Simulation summary

## Na$_{2}$BCl$_{5}$ (Cm)
r²SCAN+rVV10 results
ΔE$_{f}$: -1.6 eV/atom

## C$_{14}$H$_{13}$BrCl$_{2}$N$_{2}$O$_{2}$PtS (P-1)
r²SCAN+rVV10 results
ΔE$_{f}$: -0.2 eV/atom

## Ni$_{3}$Ge$_{4}$ (C2/m)
DFT-r2SCAN results
interband contribution to ε$_{2}$ at 0.5 eV: 62
interband contribution to ε$_{2}$ at 0.75 eV: 51
interband contribution to ε$_{2}$ at 1 eV: 34
interband contribution to ε$_{2}$ at 1.25 eV: 28
interband contribution to ε$_{2}$ at 1.5 eV: 26
interband contribution to ε$_{2}$ at 2 eV: 23

## YNaO$_{2}$ (R-3m)
DFT-r2SCAN results
r2SCAN gap without SOC: 5.16 eV

## SnPd$_{3}$Ba$_{2}$ (R-3m)
DFT-r2SCAN results
volume: 24 A^3/atom

## ZnSrSi (C2/m)
DFT-r2SCAN results
ω$_{p}$: 2.05 eV
Fermi velocity v$_{F}$ (rms): 5.02 ×10⁵ m/s
ρλ: 62.2 ×10⁻¹⁶ Ω m²
minimum plasma energy ħω_p: 1.81 eV
Drude plasma energy (maximum over directions): 2.18 eV
resistivity–mean free path product along the best axis: 55.1 ×10⁻¹⁶ Ω m²

## Sr3Pt2Ge4 (C2/m)
DFT-r2SCAN results
spectral position of the reflectivity minimum: 420 nm
reflectivity at the dip wavelength: 38 %

## grossite Al$_{4}$CaO$_{7}$
DFT-r2SCAN results
electron band mass: 0.47 mₑ

## ThCoBr (P-3m1)
r²SCAN+rVV10 results
shortest Co–Co bond length: 2.27 Å
shortest Co–Th bond length: 2.93 Å
shortest Th–Br bond length: 3.11 Å

## SnB$_{4}$S$_{7}$ (Pmn2$_{1}$)
DFT-HSE06 results
theoretical band gap: 3.0 eV

## Li3Mn(PO4)2 (C2/c)
r²SCAN+U results
local magnetic moment on Mn: 3.28 Bohr magnetons

## RuSeS (Fdd2)
DFT-r2SCAN results
convex hull distance ΔE$_{hull}$: 64 meV/atom
cohesive energy: 4.48 eV/atom
mass density: 6.94 g/cc